Simulation summary

amorphous In-Ga mixed oxide with a molar In-to-Ga ratio of 1:2, O atom (bonded to 1 In and 2 Ga; 3.19 Å from the defect) at an O vacancy holding two H (charge 0; as two H on metals; the missing O was bonded to 3 Ga; nearest metals Ga at 1.9 Å, Ga at 2.3 Å, Ga at 2.7 Å, Ga at 3.0 Å and Ga at 3.3 Å)
functional: r²SCAN
remark: such values missed their lab check; a learned potential made the glass; includes a lasting rearrangement of the glass
quadrupole coupling C_Q of ¹⁷O: 5.90 MHz
field-gradient asymmetry η: 0.25

amorphous Ga-Zn oxide (Ga:Zn = 5:1), O atom (bonded to 2 Ga and 1 Zn at 1.82 to 1.99 Å) (the lower in coupling of 2 such), defect-free, quenched sample 3
functional: r2SCAN with semicore states
remark: such values missed their lab check; a learned potential made the glass
quadrupole coupling C_Q of ¹⁷O: 5.74 MHz

amorphous In-Ga mixed oxide with a molar In-to-Ga ratio of 3:1, O atom (bonded to 3 In and 1 Ga; 2.73 Å from the defect) at two interstitial H from a split H2 (charge 0; as one H on metal and a hydroxyl; the metals nearest to either H are In at 1.9 Å, In at 2.4 Å, Ga at 2.4 Å, In at 2.5 Å and In at 2.9 Å)
functional: LAK on r2SCAN geometries
remark: such values missed their lab check; a learned potential made the glass
quadrupole coupling C_Q of ¹⁷O: -2.10 MHz

amorphous phase of InGaZnO$_{4}$ (3 K/ps quench), O atom (neighbours Zn at 1.90 Å (which has 5 O), Zn at 2.00 Å (4 O), In at 2.13 Å (5 O); 2.42 Å from the defect) at an O vacancy with one H 2.4 Å away (charge -1; as H on metal; the missing O was bonded to 2 Ga and 1 Zn; the metals nearest to the vacant site are Zn at 1.4 Å, Ga at 1.4 Å, Ga at 2.0 Å, Zn at 3.4 Å and Zn at 3.7 Å)
functional: HSE06 on r2SCAN geometries
remark: such values missed their lab check; a learned potential made the glass; it may ionize in a larger cell; metals trap two of the electrons, and in HSE06 such forms are almost never as stable as charge +1
quadrupole coupling C_Q of ¹⁷O: -2.55 MHz
field-gradient asymmetry η: 0.24

amorphous In-Ga-Zn oxide (In:Ga:Zn = 2:1:2), O atom (bonded to 2 In and 1 Ga; 3.59 Å from the defect) at interstitial H (charge -1; as a hydroxyl; nearest metals Ga at 2.3 Å, Ga at 2.5 Å, Ga at 2.6 Å, Zn at 2.6 Å and In at 2.6 Å)
functional: LAK on r2SCAN geometries
remark: such values missed their lab check; a learned potential made the glass; metals trap two of the electrons, and in HSE06 such forms are almost never as stable as charge +1; includes a lasting rearrangement of the glass
quadrupole coupling C_Q of ¹⁷O: 5.68 MHz

amorphous In-Ga-Zn oxide (In:Ga:Zn = 4:1:1), O atom (bonded to 3 In and 1 Ga; 3.12 Å from the defect) at an O vacancy (charge +2; the missing O was bonded to 3 In; nearest metals In at 2.3 Å, In at 2.5 Å, In at 2.8 Å, In at 3.0 Å and In at 3.1 Å)
functional: HSE06 on r2SCAN geometries
remark: such values missed their lab check; a learned potential made the glass
quadrupole coupling C_Q of ¹⁷O: -2.25 MHz

a-InGaZnO (In:Ga:Zn = 3:1:2), O atom (bonded to 2 In and 2 Zn; 3.01 Å from the defect) at an O vacancy holding one H (charge +1; as H on metal; the missing O was bonded to 3 In and 1 Ga; nearest metals Ga at 1.9 Å, In at 2.2 Å, In at 2.3 Å, In at 2.7 Å and Zn at 3.0 Å)
functional: r²SCAN
remark: such values missed their lab check; a learned potential made the glass
quadrupole coupling C_Q of ¹⁷O: 1.58 MHz
field-gradient asymmetry η: 0.64

amorphous In-Zn mixed oxide with a molar In-to-Zn ratio of 2:1, O atom (bonded to 2 In and 2 Zn; 3.80 Å from the defect) at interstitial H (charge -1; as H on metal; nearest metals In at 1.8 Å, In at 1.9 Å, Zn at 2.9 Å, In at 3.0 Å and In at 3.2 Å)
functional: r²SCAN
remark: such values missed their lab check; a learned potential made the glass; usually not the lowest form at this charge
quadrupole coupling C_Q of ¹⁷O: -2.38 MHz
field-gradient asymmetry η: 0.84

a-InGaZnO (In:Ga:Zn = 1:1:4), O atom (bonded to 2 Ga and 1 Zn; 3.22 Å from the defect) at an O vacancy (charge +2; the missing O was bonded to 1 Ga and 2 Zn; nearest metals Zn at 2.1 Å, Zn at 2.3 Å, Ga at 2.9 Å, Zn at 3.1 Å and Zn at 3.2 Å)
functional: r²SCAN
remark: such values missed their lab check; a learned potential made the glass
quadrupole coupling C_Q of ¹⁷O: 4.03 MHz
field-gradient asymmetry η: 0.66

amorphous In-Ga oxide (In:Ga = 1:5), O atom (bonded to 1 In and 2 Ga; 3.04 Å from the defect) (the lower in coupling of 2 such) at an O vacancy holding one H (charge -1; as H on metal; the missing O was bonded to 1 In and 2 Ga; nearest metals Ga at 1.4 Å, Ga at 1.6 Å, In at 2.4 Å, Ga at 2.8 Å and Ga at 3.4 Å)
functional: HSE06 on r2SCAN geometries
remark: such values missed their lab check; a learned potential made the glass; metals trap two of the electrons, and in HSE06 such forms are almost never as stable as charge +1
quadrupole coupling C_Q of ¹⁷O: 4.48 MHz

a-InGaZnO (In:Ga:Zn = 5:1:6), O atom (bonded to 2 Ga and 1 Zn at 1.81 to 1.95 Å), quenched structure 7, no defects
functional: LAK on r2SCAN geometries
remark: such values missed their lab check; a learned potential made the glass
quadrupole coupling C_Q of ¹⁷O: 4.99 MHz

amorphous In-Ga mixed oxide with a molar In-to-Ga ratio of 2:1, O atom (bonded to 1 In and 2 Ga; 3.64 Å from the defect) at interstitial H (charge -1; as H on metal; nearest metals In at 1.8 Å, In at 2.0 Å, Ga at 2.4 Å, Ga at 3.3 Å and Ga at 3.6 Å)
functional: r²SCAN
remark: such values missed their lab check; a learned potential made the glass; usually not the lowest form at this charge
quadrupole coupling C_Q of ¹⁷O: 2.84 MHz
field-gradient asymmetry η: 0.67

Ga$_{2}$O$_{3}$ in the amorphous phase, O atom (bonded to 3 Ga at 1.82 to 2.00 Å) (the 2nd highest in coupling of 3 such), quenched structure 8, no defects
functional: r2SCAN with semicore states
remark: such values missed their lab check; a learned potential made the glass
quadrupole coupling C_Q of ¹⁷O: 4.82 MHz

a-InGaZnO (In:Ga:Zn = 1:3:6), O atom (bonded to 1 In and 3 Zn at 1.98 to 2.15 Å), quenched structure 8, no defects
functional: LAK on r2SCAN geometries
remark: such values missed their lab check; a learned potential made the glass
quadrupole coupling C_Q of ¹⁷O: 1.73 MHz

amorphous Ga-Zn mixed oxide with a molar Ga-to-Zn ratio of 2:1, O atom (bonded to 2 Ga and 1 Zn; 2.91 Å from the defect) at an O vacancy (charge 0; the missing O was bonded to 2 Ga and 1 Zn; nearest metals Ga at 1.5 Å, Ga at 1.6 Å, Zn at 3.3 Å, Ga at 3.3 Å and Ga at 3.5 Å)
functional: r²SCAN
remark: such values missed their lab check; a learned potential made the glass
quadrupole coupling C_Q of ¹⁷O: 3.15 MHz
field-gradient asymmetry η: 0.15

a-InGaZnO (In:Ga:Zn = 2:1:1), O atom (bonded to 3 In and 1 Ga; 3.16 Å from the defect) at interstitial H (charge -1; as H on metal; nearest metals In at 1.8 Å, In at 1.9 Å, Zn at 2.7 Å, Zn at 3.0 Å and In at 3.2 Å)
functional: HSE06 on r2SCAN geometries
remark: such values missed their lab check; a learned potential made the glass; usually not the lowest form at this charge
quadrupole coupling C_Q of ¹⁷O: 4.21 MHz

a-InGaZnO (In:Ga:Zn = 3:2:1), O atom (bonded to 2 In and 1 Ga; 3.37 Å from the defect) at an O vacancy holding two H (charge 0; as two H on metals; the missing O was bonded to 1 In, 1 Ga and 1 Zn; nearest metals Ga at 1.8 Å, Zn at 1.9 Å, In at 2.2 Å, Ga at 3.2 Å and Ga at 3.5 Å)
functional: LAK on r2SCAN geometries
remark: such values missed their lab check; a learned potential made the glass
quadrupole coupling C_Q of ¹⁷O: 4.44 MHz

In$_{2}$O$_{3}$ in the amorphous phase, O atom (bonded to 4 In; 2.76 Å from the defect) at an O vacancy holding one H (charge +1; as H on metal; the missing O was bonded to 4 In; nearest metals In at 2.0 Å, In at 2.3 Å, In at 2.4 Å, In at 2.8 Å and In at 4.0 Å)
functional: r²SCAN
remark: such values missed their lab check; a learned potential made the glass
quadrupole coupling C_Q of ¹⁷O: 4.93 MHz
field-gradient asymmetry η: 0.44

amorphous In-Zn oxide (In:Zn = 1:5), O atom (bonded to 4 Zn; 3.64 Å from the defect) at interstitial H (charge -1; as H on metal; nearest metals Zn at 1.7 Å, Zn at 1.8 Å, Zn at 2.2 Å, Zn at 2.7 Å and Zn at 2.7 Å)
functional: LAK on r2SCAN geometries
remark: such values missed their lab check; a learned potential made the glass; usually not the lowest form at this charge; the sign means little, as η is near 1
quadrupole coupling C_Q of ¹⁷O: 2.13 MHz

a-InGaZnO (In:Ga:Zn = 1:1:2), O atom (bonded to 1 In and 2 Zn; 2.81 Å from the defect) at interstitial H (charge -1; as H on metal; nearest metals Zn at 1.7 Å, Ga at 1.7 Å, Zn at 2.6 Å, Ga at 3.2 Å and In at 3.3 Å)
functional: LAK on r2SCAN geometries
remark: such values missed their lab check; a learned potential made the glass; usually not the lowest form at this charge; includes a lasting rearrangement of the glass
quadrupole coupling C_Q of ¹⁷O: -2.06 MHz

a-InGaZnO (In:Ga:Zn = 5:1:3), O atom (bonded to 2 In, 1 Ga and 1 Zn at 1.92 to 2.20 Å), quenched structure 6, no defects
functional: r2SCAN with semicore states
remark: such values missed their lab check; a learned potential made the glass
quadrupole coupling C_Q of ¹⁷O: -1.73 MHz

amorphous In-Ga-Zn oxide (In:Ga:Zn = 1:2:1), O atom (bonded to 1 In, 1 Ga and 1 Zn at 1.85 to 2.06 Å), defect-free, quenched sample 8
functional: r2SCAN with semicore states
remark: such values missed their lab check; a learned potential made the glass
quadrupole coupling C_Q of ¹⁷O: 4.47 MHz

a-InGaZnO (In:Ga:Zn = 10:1:1), O atom (neighbours Ga at 1.88 Å (which has 4 O), In at 2.10 Å (6 O), In at 2.25 Å (5 O), Zn at 2.44 Å (5 O); 3.33 Å from the defect) at an O vacancy (charge +2; the missing O was bonded to 3 In and 1 Ga; nearest metals Ga at 2.0 Å, In at 2.3 Å, In at 2.4 Å, In at 2.9 Å and In at 3.5 Å)
functional: r²SCAN
remark: such values missed their lab check; a learned potential made the glass; includes a lasting rearrangement of the glass
quadrupole coupling C_Q of ¹⁷O: 4.27 MHz
field-gradient asymmetry η: 0.39

amorphous In-Zn mixed oxide with a molar In-to-Zn ratio of 1:2, O atom (bonded to 2 In and 2 Zn; 3.78 Å from the defect) at interstitial H (charge -1; as a hydroxyl; nearest metals Zn at 2.2 Å, In at 2.5 Å, Zn at 2.5 Å, Zn at 2.6 Å and Zn at 2.7 Å)
functional: LAK on r2SCAN geometries
remark: such values missed their lab check; a learned potential made the glass; it may ionize in a larger cell; metals trap two of the electrons, and in HSE06 such forms are almost never as stable as charge +1; includes a lasting rearrangement of the glass; the sign means little, as η is near 1
quadrupole coupling C_Q of ¹⁷O: 2.13 MHz